First-principles data

## MgTc [Pm-3m], start: r²SCAN
G0W0 from r2SCAN results
inelastic lifetime τ of 2 eV electrons in the G0W0 approximation: 2.4 fs
G₀W₀ IMFP for 2 eV electrons: 2.3 nm
hot-hole lifetime at 2 eV (G0W0): 1.8 fs
G0W0 hole inelastic mean free path at 2 eV: 0.6 nm
G₀W₀ IMFP for 5 eV electrons: 1.2 nm

## Ge2Se3 [R-3m]
G0W0 from r2SCAN results
inelastic lifetime τ of 2 eV electrons in the G0W0 approximation: 16.3 fs
G₀W₀ IMFP for 2 eV electrons: 7.2 nm
G₀W₀ IMFP for 5 eV electrons: 1.3 nm
hot-hole lifetime at 2 eV (G0W0): 6.6 fs
G0W0 hole inelastic mean free path at 2 eV: 3.13 nm

## CuNbTe2 [P21/m]
G0W0 from r2SCAN results
inelastic lifetime τ of 2 eV electrons in the G0W0 approximation: 5.4 fs
G₀W₀ IMFP for 2 eV electrons: 1.23 nm
G₀W₀ IMFP for 5 eV electrons: 1.3 nm
hot-hole lifetime at 2 eV (G0W0): 6.3 fs
G0W0 hole inelastic mean free path at 2 eV: 1.4 nm

## Cu5Au4Al [P-1]
G0W0 from r2SCAN results
inelastic lifetime τ of 2 eV electrons in the G0W0 approximation: 14.6 fs
G₀W₀ IMFP for 2 eV electrons: 17.7 nm
G₀W₀ IMFP for 5 eV electrons: 3.32 nm
hot-hole lifetime at 2 eV (G0W0): 21.7 fs
G0W0 hole inelastic mean free path at 2 eV: 2.6 nm

## Rh3Pb2S2 [C2/m]
G0W0 from r2SCAN results
inelastic lifetime τ of 2 eV electrons in the G0W0 approximation: 6.4 fs
G₀W₀ IMFP for 2 eV electrons: 3.2 nm
G₀W₀ IMFP for 5 eV electrons: 0.76 nm
hot-hole lifetime at 2 eV (G0W0): 3.2 fs
G0W0 hole inelastic mean free path at 2 eV: 0.5 nm

## PdPb2 [I4/mcm]
G0W0 from r2SCAN results
inelastic lifetime τ of 2 eV electrons in the G0W0 approximation: 13.1 fs
G₀W₀ IMFP for 2 eV electrons: 12.6 nm
G₀W₀ IMFP for 5 eV electrons: 1.9 nm
hot-hole lifetime at 2 eV (G0W0): 10.6 fs
G0W0 hole inelastic mean free path at 2 eV: 3.0 nm

## V3Zn [Pm-3n], start: r²SCAN
G0W0 from r2SCAN results
inelastic lifetime τ of 2 eV electrons in the G0W0 approximation: 4.0 fs
G₀W₀ IMFP for 2 eV electrons: 1.0 nm
hot-hole lifetime at 2 eV (G0W0): 3.2 fs
G0W0 hole inelastic mean free path at 2 eV: 0.7 nm
G₀W₀ IMFP for 5 eV electrons: 0.5 nm